## TaFeP [Pnma]
DFT (r2SCAN) results
formation enthalpy: -0.7 eV per atom

## MoKCs2F6(111) surface [Fm-3m, #225], top layer half a layer of K, then Cs
r²SCAN+U results
energy of filled surface states above the top of the valence band: 0.14 eV
isotropic surface stress f (tensile positive): 0.3 N/m

## Ta2Cu3Tl3S8 [C2, #5], Eu incorporated on the Cu sublattice, Wyckoff 4c, x = 0.13, y = 0.25, z = 0.68
r²SCAN+rVV10 with HSE06 band edges results
charge-state transition level (+/0) referenced to the VBM: 2.31 eV
charge-state transition level (+/0) under the CBM: 0.31 eV

## AgC2N3(001) surface [Pnma, #62], top layer N, then CN and AgC
r²SCAN+rVV10 results
γ_surf: 0.2 J m-2

## Mo2NCl7(10-1) surface [P-1, #2], top layer half a layer of N, then 2 Cl, 2 Cl, MoCl2, Mo, 2 Cl, Mo, MoCl2, 2 Cl, 2 Cl, 2 N, 2 Cl, 2 Cl, MoCl2 and Mo, from the bulk band edges
hybrid DFT (HSE06) results
ionization potential (IP): 7.5 eV

## Y2B3C2(111) surface [Cmmm, #65], top layer B, then YC
DFT (r2SCAN) results
work function φ: 2.9 eV

## Al4CuPd3(01-12) surface [R3, #146], top layer Al, then PdAl and Cu
DFT (r2SCAN) results
work function φ: 4.7 eV

## monoclinic ZrO2, Si incorporated on the Zr sublattice next to Si incorporated on the Zr sublattice
DFT (r2SCAN) results
E_b ((Si_{Zr}–Si_{Zr}) (q = +1) formed from Si_{Zr} (q = 0) + Si_{Zr} (q = +1), isolated defects minus complex): 1.05 eV
E_b ((Si_{Zr}–Si_{Zr}) (q = 0) formed from Si_{Zr} (q = 0) + Si_{Zr} (q = 0), isolated defects minus complex): 0.88 eV